Ca₃Ga₄Al₇ (C2/m) was studied in r²SCAN, where its (ρλ)_max (worst transport axis) equals 31.7 ×10⁻¹⁶ Ω m².
Ca₃Zn₂In (P4/mmm) was studied in r²SCAN, where its (ρλ)_max (worst transport axis) equals 15.9 ×10⁻¹⁶ Ω m².
Within r²SCAN, ZrAu4Al3 (R-3m) is found to have a (ρλ)_max (worst transport axis) of 22.8 ×10⁻¹⁶ Ω m².
Within r²SCAN, Fe₅Ni₇ (C2/m) is found to have a (ρλ)_max (worst transport axis) of 13.3 ×10⁻¹⁶ Ω m² and a charge-current spin polarization Pj of 78 %.
Within r²SCAN, Ni4SnAs3 (Imm2) is found to have a (ρλ)_max (worst transport axis) of 13.8 ×10⁻¹⁶ Ω m².
Mg₆Pt₂In (Immm) was studied in r²SCAN, where its (ρλ)_max (worst transport axis) equals 18.3 ×10⁻¹⁶ Ω m².
Ni₅CuB₂ (Immm) was studied in r²SCAN, where its (ρλ)_max (worst transport axis) equals 14.6 ×10⁻¹⁶ Ω m².
Sc6Au5Sn (Immm) was studied in r²SCAN, where its (ρλ)_max (worst transport axis) equals 20.0 ×10⁻¹⁶ Ω m².
Within r²SCAN, Rh7Pt5 (C2/m) is found to have a (ρλ)_max (worst transport axis) of 4.82 ×10⁻¹⁶ Ω m².
Within r²SCAN, Ru2HfSi (P4/mmm) is found to have a (ρλ)_max (worst transport axis) of 146 ×10⁻¹⁶ Ω m².
Sr2Au4In5 (Immm) was studied in r²SCAN, where its (ρλ)_max (worst transport axis) equals 18.0 ×10⁻¹⁶ Ω m².
BaAgInBi₂ (I4̄m2) was studied in r2SCAN+rVV10, where its (ρλ)_max (worst transport axis) equals 200 ×10⁻¹⁶ Ω m².
Within r²SCAN, La₂Sc₂Ge₂C (I4/mmm) is found to have a (ρλ)_max (worst transport axis) of 166 ×10⁻¹⁶ Ω m².
Y5Cu4Al (P4/mmm) was studied in r²SCAN, where its (ρλ)_max (worst transport axis) equals 22.4 ×10⁻¹⁶ Ω m².
Within r2SCAN+rVV10, BiSn₃Te₄ (R3̄m) is found to have a (ρλ)_max (worst transport axis) of 31.2 ×10⁻¹⁶ Ω m².
Within r²SCAN, ordered BaSn₀.₅Ge₀.₅ (Amm2) is found to have a (ρλ)_max (worst transport axis) of 241 ×10⁻¹⁶ Ω m².